scalar-relativistic ωB97M-V run on an isolated pair of neutral Sc and Ni atoms, lowest electronic state found, relative to the separate atoms (remark: not checked against measurements) finished: pair interaction energy at an interatomic distance of 0.2 Å = 10901.2 eV, pair interaction energy at an interatomic distance of 0.25 Å = 6660.0 eV, pair interaction energy at an interatomic distance of 0.3 Å = 4267.4 eV, pair interaction energy at an interatomic distance of 0.35 Å = 2875.4 eV, pair interaction energy at an interatomic distance of 0.4 Å = 2031.3 eV, pair interaction energy at an interatomic distance of 0.45 Å = 1482.9 eV
LDA on r2SCAN+rVV10 geometries run on Mg replacing a host Li atom at the 180° domain wall lying in the (11-20) plane of ferroelectric LiNbO₃ (R3c), wall of Y type, charge +1, defect at (0.25, 0.25, 0.25) in the non-polar parent phase's rhombohedral cell, coverage of one defect per 82 Å² of wall (remark: not checked against measurements; uncorrected for its images' field, which can attract the wall) finished: Ea for the wall step through the defect, easier direction = 0.445 eV, activation energy of the single wall step that crosses the defect, taken in the harder direction = 0.476 eV, overall DW propagation barrier across the defect site (easier direction) = 0.533 eV, overall barrier to wall passage through the defect, higher-barrier direction = 0.539 eV
r2SCAN-D4//ωB97X-D3(BJ) run on gas-phase dissociative ionization e⁻ + GaMe(O2CH) → GaMe + O2CH⁺ (rearranged) + 2 e⁻ (remark: not checked against measurements) finished: 0 K thermochemical threshold energy = 10.93 eV
r2SCAN+rVV10 run on SiMe3(OH) adsorbed on bare Si(100), with buckled dimers (p(2×2)), coverage 0.85 per nm², reacted: split into SiC3H9 (on Si) and OH (on Si), 1 Si-O bond opened (remark: this method missed its lab check; other products may be lower) finished: reactive adsorption energy from the gas (negative if exothermic) = -2.27 eV
PBE0-D3(BJ)//ωB97X-D3(BJ) run on gaseous MoCp2⁺, quartet, cation of: bis(cyclopentadienyl)molybdenum (remark: the doublet is spin-contaminated, so the true gap may differ much) finished: change in electronic energy from quartet to doublet = 0.57 eV
ωB97M-V//r2SCAN+rVV10 with a CCSD(T) cluster correction run on otherwise H-covered 4H-SiC(000-1) with bilayer steps, reaction SiH3* → SiH2* + H* (decomposition of an adsorbed fragment; the group's H moves to a surface Si atom that is two bonds from its site) at two neighbouring atoms of a step's edge (Si-SiH3 and bare Si), 2.62 nm² cell (remark: not checked against measurements) finished: reaction energy = -0.12 eV
B2GP-PLYP-D3(BJ)//ωB97X-D3(BJ) run on electron-impact fragmentation of CrOCl₂ gas into the cation CrCl₂⁺ and the atomic anion O⁻ (remark: not checked against measurements; spin-contaminated) finished: 0 K thermochemical threshold energy = 13.07 eV
rev-vdW-DF2//PBE0-D3(BJ) run on gas-phase reaction CH2CHCHCO → CH2CHCH + CO (remark: not checked against measurements; a species has a lower, rearranged form) finished: ΔH_rxn at 298 K = 303.7 kJ mol⁻¹
rev-vdW-DF2 run on MoO₂Br₂/Mo(110) (remark: this method missed its lab check on binding energies) finished: Gibbs adsorption energy within the harmonic approximation at 200 °C and 10 Pa = -4.01 eV, Gibbs adsorption energy within the harmonic approximation at 300 °C and 10 Pa = -3.72 eV, Gibbs adsorption energy within the harmonic approximation at 400 °C and 10 Pa = -3.43 eV
DD-PBE0 run on substitutional chlorine impurity (Cl_O) in amorphous In-Ga-Zn-O of composition In:Ga:Zn = 5:1:3, where the host O had one 1.99 Å bond to Zn and two bonds to In of 2.05 and 2.09 Å (remark: a learned potential made the glass; not checked against measurements; one site in one model) finished: ΔE for filling V_O with ½Cl₂ (q = 0 → +1, EF = E_CBM, negative if favorable) = -1.49 eV, ΔE for filling V_O with ½Cl₂ (q = +2 → +1, EF = E_CBM, negative if favorable) = -2.17 eV
DFT (r2SCAN) run on wurtzite AlN co-doped with Be (8.33% of cation sites) and Ge (8.33% of cation sites), unstressed, disorder represented by a single Al₄₀Be₄Ge₄N₄₈ quasirandom cell (remark: the same calculation in r2SCAN+rVV10 missed its lab check) finished: ε∞,⊥ = 4.32, ε∞ (E ∥ c) = 4.54
optB88-vdW//rev-vdW-DF2 run on the reaction acac* + HCOOH* → Hacac* + HCOO* on Cu(111), Hacac: acetylacetone (enol), acac: acetylacetonate (remark: not checked against measurements) finished: energy change of the surface reaction, each species adsorbed on its own = -0.48 eV